| Formula | Case | Functional | Remark | Surface binding energy of the adsorbate, Eb (negative if bound) [eV] |
|---|---|---|---|---|
| H2/Mo(321) with 1.8 preadsorbed C6H5C2H5 per nm² | 1.67 nm² cell, PhEt: ethylbenzene | r2SCAN+rVV10//rev-vdW-DF2 | the same calculation in rev-vdW-DF2 missed its lab check on clean surfaces; it may split as it lands | -0.42 |
| Ru(hfac)2(CO)2 adsorbed on Ru(0001) precovered with 12.6 Si per nm² | 1.59 nm² cell, hfac: hexafluoroacetylacetonate | r2SCAN+rVV10//rev-vdW-DF2 | the same calculation in rev-vdW-DF2 missed its lab check on clean surfaces; an adsorbed state may be short-lived; the layer has a lower arrangement that the search missed; the search may have missed a lower arrangement of the layer | -1.49 |